DFT results

- K(HF)(H2PO4) (P21/c, No. 14), p-type carriers: HSE06 with spin–orbit coupling (remark: The holes are so heavy that they may hop rather than move in bands, which the calculation assumes) (PF/τ)_max (900 K) 2.6 ×10¹⁰ W/(m K² s)
- TiNb2Au (P4mm, No. 99): DFT-r2SCAN Au-site Vzz -21.8 ×10²¹ V/m², quadrupole asymmetry parameter for gold 0.00
- tetragonal BaTiO3 (P4mm), interstitial Ba, in the growth that favours it most: r2SCAN with HSE06 band edges (remark: By its imaginary polar vibration the perfect crystal would distort at 0 K, and these numbers are for the undistorted form) E_form (EF at midgap) 5.46 eV
- NaCa3PtO6 (R-3c, No. 167): DFT-HSE06 theoretical energy gap 0.56 eV
- Fe(O2)F2 (P-1): DFT-HSE06 maximum absolute local magnetic moment on Fe (atomic-sphere integration) 3.47 Bohr magnetons, maximum absolute local magnetic moment on O (atomic-sphere integration) 0.56 Bohr magnetons
- SrSc2F8 (C2/m, No. 12), Hf on the Sc site (Hf_Sc), under the most favorable growth conditions for the defect: r2SCAN with HSE06 band edges (remark: further charges may be stable) E_form (EF at midgap) -2.43 eV
- Ba5Nb2O10 (Cmc21, No. 36), mobile electrons: r2SCAN with spin–orbit coupling S (300 K, doping 1e+18 cm⁻³) -516 μV K⁻¹, S (300 K, doping 1e+19 cm⁻³) -320 μV K⁻¹, S (300 K, doping 1e+20 cm⁻³) -146 μV K⁻¹, S (300 K, doping 1e+21 cm⁻³) -47 μV K⁻¹
- Mg4TeSe3 (R3m), interstitial Te: r2SCAN+rVV10 with HSE06 band edges (remark: further charges may be stable) charge-state transition level (0/-2) referenced to the VBM 1.81 eV, charge-state transition level (0/-2) under the CBM 0.64 eV
- MnPtTiO6 (P-31c, No. 163): r2SCAN with spin–orbit coupling manganese orbital moment m_orb for S ∥ c 0.003 Bohr magnetons, orbital moment μL of Mn with magnetisation parallel to [1 −1 0] 0.011 Bohr magnetons
- potassium auride oxide (100) with a dinickel silicide (100) overlayer: r2SCAN+rVV10 (remark: this method failed a lab check: work of separation) ideal work of separation 1.83 J m-2
- Y5Rh4Pt (P4/mmm, No. 123): DFT-r2SCAN Pt-site Vzz -3.13 ×10²¹ V/m², quadrupole asymmetry parameter for platinum 0.00
- vanadium ditelluride (VTe2) (R3m, No. 160): r2SCAN with spin–orbit coupling mL(V) with spins along the a direction 0.021 Bohr magnetons
- Y2FeCoSi2 (P-4m2, No. 115): DFT-r2SCAN spin-wave exchange stiffness D 3620 meV Å², micromagnetic exchange constant 4.5 pJ/m
- Cu2In2Se3S (C2): DFT-r2SCAN root-mean-square displacement of Cu along one axis at 0 K 0.055 angstrom, root-mean-square displacement of In along one axis at 0 K 0.042 angstrom, root-mean-square displacement of Se along one axis at 0 K 0.043 angstrom, root-mean-square displacement of S along one axis at 0 K 0.051 angstrom
- RbNi2F6 (Fd-3m): DFT-r2SCAN T_Curie 233 K, mean-field ordering temperature 313 K, Weiss temperature 313 K, spin-wave bandwidth 152 meV, spin-wave exchange stiffness D 340 meV Å², micromagnetic exchange constant 3.2 pJ/m
- niobium nitride/InGaP2(110) stack: DFT-r2SCAN interfacial energy 1.37 J m-2
- Sc6CrSb2 (P-62m, No. 189): DFT-r2SCAN mean spins by Hirshfeld partitioning (Cr) 3.04 μB
- Ca2GaSbSe5 (Cmc21, No. 36): r2SCAN+rVV10 Ca a-axis RMS displacement at 298 K 0.103 angstrom, root-mean-square displacement of calcium atoms along b at 298 K 0.141 angstrom, rms thermal displacement of Ca atoms parallel to c at 298 K 0.132 angstrom, Ga a-axis RMS displacement at 298 K 0.094 angstrom, root-mean-square displacement of gallium atoms along b at 298 K 0.108 angstrom, rms thermal displacement of Ga atoms parallel to c at 298 K 0.101 angstrom
- SrIrAuGa2 (P4/nmm, No. 129), 197Au Mössbauer spectroscopy: DFT-r2SCAN quadrupolar splitting for Au 1.67 mm/s, Au-site Vzz 15.7 ×10²¹ V/m², quadrupole asymmetry parameter for gold 0.00
- CrIr8 (I4/mmm, No. 139): r2SCAN with spin–orbit coupling anisotropy energy E_ani -2.8 meV per magnetic atom
- CuInZrSe3 (Cmcm, No. 63), Nb on the Zr site (Nb_Zr), under the most favorable growth conditions for the defect: r2SCAN with HSE06 band edges formation energy at the VBM for charge state -1 1.26 eV
- BiTa7O19 (P-6c2), Cl on O's site, site 12l at 0.1 0.38 0.06, in the growth that favours it most: r2SCAN with HSE06 band edges (remark: further charges may be stable) E_form (EF at midgap) 0.22 eV
- diamond-cubic Ge (Fd-3m), vacancy of Ge next to a vacancy of Ge: DFT-HSE06 Eb for p-type limit, EF = Ev (> 0 is attractive) 1.52 eV, Eb for neutral defects (> 0 is attractive) 1.52 eV
- Cu2UBr6 (C2/c): r2SCAN+rVV10 mean atoms-in-molecules (AIM) basin volume for Cu 14.8 Å³, mean atoms-in-molecules (AIM) basin volume for U 20.0 Å³, mean atoms-in-molecules (AIM) basin volume for Br 35.3 Å³